Compound; Space group; Functional; Largest site-resolved magnetic moment [Bohr magnetons]; Spontaneous magnetization [T]; Energy of the lowest non-ferromagnetic order relative to the ferromagnetic state [meV per magnetic atom]
SrMnO6S; Pnma, no. 62; r2SCAN+U; 2.47; 0.00; -8